First-principles data

PBEsol gives Hf4VTe4 [I4/m] a crystallographic density Dx of 10.43 g/cm³, a formation energy with respect to competing phases of 18 meV per atom and a density of states at the Fermi level of 0.48 per eV per atom.
r2SCAN gives HfZrN2 [P6_3/mmc] a crystallographic density Dx of 10.45 g/cm³, an E_coh of 7.32 eV atom⁻¹ and a density of states at the Fermi level of 0.146 per eV per atom.
r2SCAN predicts that Mn2Pd5I [P-4m2] has a crystallographic density Dx of 8.70 g/cm³, a formation energy with respect to competing phases of 72 meV per atom, an E_coh of 3.89 eV atom⁻¹ and a density of states at the Fermi level of 0.62 per eV per atom.
r2SCAN+rVV10 gives LiLu(CN2)2 [Pbcn] a crystallographic density Dx of 4.44 g/cm³ and an E_coh of 6.00 eV atom⁻¹.